Simulation summary

- c-Si, rhenium on a lattice site (Re_Si), charge 0, spin 1/2, about D2d symmetry, nucleus: Re with 4 Si at 2.37 Å, part of the defect and with the most spin: r2SCAN on HSE06 geometries (remark: transition-metal guests' couplings missed their lab check; a mean over unlike nuclei or directions; the orbital term is left out, and may be large) isotropic ¹⁸⁷Re hyperfine coupling a 547 MHz, axial ¹⁸⁷Re hyperfine coupling b (A∥ = a + 2b) -40.2 MHz
- clean Ru(0001), reaction RuO4 → RuO3* + O* at a full inhibitor layer of bis(dimethylamino)dimethylsilane (bound by SiMe2(NMe2)2 → SiC6H17N2* + ½ H2; 1.9 per nm²), less one molecule per cell,, supercell area of 1.57 nm²: optB88-vdW//r2SCAN+rVV10 (remark: not checked against measurements; an unconfirmed saddle) transition-state level, with the zero of energy at the separated reactants -5.07 eV, transition-state energy difference between the inhibited and uninhibited surfaces (inhibited − uninhibited, each at its best site) -0.51 eV
- indium adatom on free-standing monolayer hexagonal BN: HSE06 hybrid DFT (remark: such sites, shapes and spins missed their lab check) total spin magnetisation (q = +1) 0.0 μ_B, nearest-neighbor In–N distance in charge state +1 2.88 Å, Bader charge of the In atom in charge state +1 0.83 e, total spin magnetisation (q = 0) 1 μ_B, total spin magnetisation (q = -1) 2 μ_B
- amorphous In-Ga-Zn-O (In:Ga:Zn = 1:2:1), Ga atom (with a share of the trapped electrons; neighbours O at 1.88, 1.90 and 1.94 Å; nearest metal Ga at 2.52 Å; 1.66 Å from the defect) at an O vacancy (charge 0; the missing O was bonded to 3 Ga; nearest metals Ga at 1.5 Å, Ga at 1.7 Å, Ga at 2.6 Å, Ga at 3.4 Å and Zn at 3.4 Å): LAK ΔSCF on r2SCAN geometries (remark: not checked against measurements; a learned potential made the glass) Ga 2p core-level binding energy shift relative to the Ga average in the defect-free film -0.23 eV
- low-density amorphous InGaZnO4 (5.24 g/cm³), O atom (of a hydroxyl; neighbours In at 2.07 Å (which has 6 O), In at 2.11 Å (6 O); H at 0.977 Å; 0.98 Å from the defect) at an O vacancy holding two H (charge +2; as one H on metal and a hydroxyl; the missing O was bonded to 2 Ga and 2 Zn; nearest metals Ga at 1.8 Å, Ga at 1.9 Å, Zn at 2.6 Å, Zn at 3.4 Å and Zn at 3.6 Å): HSE06 on r2SCAN geometries (remark: such values missed their lab check; a learned potential made the glass; includes a lasting rearrangement of the glass; the sign means little, as η is near 1) ¹⁷O QCC (C_Q) 6.70 MHz, electric field gradient asymmetry parameter 0.92
- dissociative attachment process e + GaCl2I → Cl + GaClI⁻ in the gas phase: ωB97M-V//ωB97X-D3(BJ) (remark: not checked against measurements) 0 K thermochemical limit for the reaction 0.85 eV
- reaction Mo((CH3)3CN)2(N(CH3)2)2(g) + 4 N2H4(g) → Mo(s) + 12 HCN(g) + 17 H2(g): rev-vdW-DF2 (remark: this method missed its lab check, putting depositions too far uphill) ZPE-uncorrected reaction energy (electronic energies only) 20.42 eV, reaction Gibbs energy at 200 °C with all gaseous species at partial pressures of 1 bar 0.18 eV, reaction Gibbs energy at 300 °C with all gaseous species at partial pressures of 1 bar -3.11 eV, reaction Gibbs energy at 400 °C with all gaseous species at partial pressures of 1 bar -6.44 eV
- quartz (SiO2) [P3221], osmium replacing silicon (Os_Si), charge-state-specific ground-state geometry: HSE06 hybrid DFT (remark: the supercell may bias an open shell's anisotropy; not checked against measurements) change in defect formation energy at -1.5% volumetric strain under hydrostatic deformation, charge state +1, Fermi level at the VBM 18 meV, change in defect formation energy at +1.5% volumetric strain under hydrostatic deformation, charge state +1, Fermi level at the VBM -12 meV, change in defect formation energy at -2% biaxial strain in the (001) plane for charge state +1, with the Fermi level at the VBM -29 meV, change in defect formation energy at +2% biaxial strain in the (001) plane for charge state +1, with the Fermi level at the VBM 60 meV, strain-induced shift in formation energy for the lowest-energy defect orientation, uniaxial stress along [100], -1% strain, q = +1, E_F = E_VBM -20 meV, strain-induced shift in formation energy for the lowest-energy defect orientation, uniaxial stress along [100], +1% strain, q = +1, E_F = E_VBM -3 meV
- F on O's site in amorphous In-Ga-Zn oxide (In:Ga:Zn = 1:3:6), mean over sites, Fermi level at the conduction band minimum, against ½F2 and ½O2: r2SCAN meta-GGA (remark: a learned potential made the glass; not checked against measurements; some of its traps are shallow in r2SCAN, and may ionise in a larger cell) E_form, charge state -1 0.65 eV
- Pd3P [Pnma], r2SCAN structure, axes c < a < b: HSE06 hybrid DFT specific Sharvin conductance, (111) plane 0.430 ×10¹⁵ S/m²
- the reaction TiI4(g) + 4/3 Si3H8(g) → TiSi2(s) + 2 SiI2(g) + 16/3 H2(g): optB88-vdW//rev-vdW-DF2 (remark: this method missed its lab check, putting depositions too far uphill) ZPE-uncorrected reaction energy (electronic energies only) 2.54 eV, reaction Gibbs energy at 200 °C with all gaseous species at partial pressures of 1 bar -0.40 eV, reaction Gibbs energy at 300 °C with all gaseous species at partial pressures of 1 bar -0.95 eV, reaction Gibbs energy at 400 °C with all gaseous species at partial pressures of 1 bar -1.51 eV
- bare HfO2(-111) slab of the monoclinic polymorph, reaction HfCl4 → HfCl3* + Cl* (dissociative adsorption), surface supercell of 1.31 nm²: ωB97M-V//r2SCAN+rVV10 (remark: not checked against measurements) energy of adsorption before reaction, with negative values for bound states -3.75 eV, reaction energy from separated reactants to product -3.28 eV
- antipolar Pbca phase of Hf0.5Zr0.5O2 with Bi substituted on 18.8% of the cation sites and 4.69% of the O sites vacant for charge compensation, stress-free, Hf13Zr13Bi6O61 SQS supercell, one configuration: HSE06 on r2SCAN+rVV10 geometries (remark: not checked against measurements) calculated bandgap (counting any defect levels) 3.31 eV
- Bi adatom on free-standing graphene with a 21.8° tilt grain boundary of pentagon-heptagon pairs: rev-vdW-DF2 on r2SCAN+rVV10 geometries (remark: the same calculation in r2SCAN+rVV10 missed its lab check) E_ads at the most favorable site, referenced to the isolated atom, positive for binding 0.20 eV, transition-state energy relative to the isolated atom, for passage through the sheet 9.39 eV, ΔE at the most stable site, relative to an adatom on the defect-free sheet -0.02 eV, energy of the penetration transition state referenced to the adatom on the pristine sheet 9.58 eV
- substitution of NCS⁻ for H2O in aqueous [Ru(H2O)6]³⁺ to form [Ru(NCS)(H2O)5]²⁺, ligand, in any protonation state: thiocyanate: PBE0-D3(BJ)/SMD//B3LYP-D4 with 12 explicit outer waters (remark: the same calculation in ωB97M-V/SMD missed its lab check; the method's mean absolute error on like measurements is 2.2 log units) decadic logarithm of the complexation constant at 25 °C 6.2
- reaction Ti(N(CH3)2)4* + H* → Ti(N(CH3)2)3* + HN(CH3)2* on Al-terminated γ-TiAl(110): RPBE//rev-vdW-DF2 (remark: this method puts whole depositions too far uphill) energy change of the surface reaction, each species adsorbed on its own -1.06 eV